compound, symmetry, functional, result, experiment
Rb2KMn2F7, I4/mmm, r²SCAN+U, second-order elastic constant C11 99.0 GPa; second-order elastic constant C12 29.8 GPa; second-order elastic constant C13 30.0 GPa; second-order elastic constant C33 88.6 GPa; second-order elastic constant C44 15.8 GPa; second-order elastic constant C66 23.4 GPa, -
La6CoRu2Au, R3, r2SCAN meta-GGA, bare Drude plasma energy 2.22 eV; smallest principal Drude plasma energy ħω_p 2.08 eV; energy of the lowest-lying plasmon 10.74 eV; negative of the ratio of the real to the imaginary part of the permittivity at 633 nm 0.05; solar absorptivity of the opaque material 42 %; light transmittance τv of a 10 nm layer 21 %, -
ThS, Fm-3m, HSE06 hybrid DFT, calculated band gap 0.00 eV, "band gap = 0 eV (a metal, no gap)"
Ba2YBi2, Ibam, r²SCAN+rVV10, largest local spin moment inside an integration sphere 0.34 μ_B, -